Simulation summary

| formula | space group | case | method | transverse strain (perpendicular to the load and to [-12-10], at 1% tensile strain) [%] | transverse strain (perpendicular to the load and to [-12-10], at 2.5% tensile strain) [%] | transverse strain (perpendicular to the load and to [-12-10], at 5% tensile strain) [%] | transverse strain (perpendicular to the load and to [-12-10], at 6.2% tensile strain) [%] | transverse strain (perpendicular to the load and to [-12-10], at 7.5% tensile strain) [%] | transverse strain (perpendicular to the load and to [-12-10], at 8.1% tensile strain) [%] |
|---|---|---|---|---|---|---|---|---|---|
| Co | P63/mmc | in tension along [10-11], other stresses relaxed | GGA-PBEsol | -0.3 | -0.8 | -1.6 | -2.1 | -2.9 | -3.5 |